Computed values

According to r2SCAN, Ni$_{2}$MoGe$_{2}$Si$_{4}$ [#21] has a density ρ of 6.328 g/cm^3, an average nearest-neighbour interatomic distance of 2.422 angstrom, a lattice parameter along the a axis of 4.698 angstrom, a unit cell dimension b of 7.885 angstrom, a c-axis lattice parameter of 6.672 angstrom and an average Ni-site bond length (10 nearest neighbors) of 2.640 angstrom. At the MS0 level, TiMnPdCd [#47] (ε$_{biax}$ = +0.75% in the (010) plane) (remark: doubtful) shows a net magnetization of 0.40 μB per atom. According to vdW-DF2, TiTa2Mo4 [C2/m] (remark: doubtful: it includes the strain energy of another functional's geometry) has a formation energy per atom of -0.05 eV per atom. According to r2SCAN, CuAgSb2Se4 [Pmn21] (on the lattice of CuAgSb2S4) has an average nearest-neighbour interatomic distance of 2.478 angstrom and a mean first-shell distance at the Se site of 2.571 angstrom. According to HSE06, MoB [I41/amd] (at 10 GPa) has a DOS near E$_{F}$ (about ±0.2 eV) of 0.244 states/eV per atom. According to r2SCAN, PtV$_{2}$Te$_{6}$ [#12] (remark: doubtful: it includes the strain energy of another functional's geometry) has a formation energy per atom of -0.38 eV per atom. At the r2SCAN level, La2CoIr3B4C2 [C222] (remark: doubtful) shows a unit cell dimension b of 10.45 angstrom. At the PET-MAD-S 1.6 (machine-learned potential) level, Mg$_{2}$SnSiAs$_{4}$ [#82] (+2% (100) biaxial strain, out-of-plane dimension fixed) shows an energy relative to the unstrained structure of 7.592 meV per atom and an average in-plane stress (σ$_{xx}$ + σ$_{yy}$)/2 (tensile > 0) of 2.275 GPa.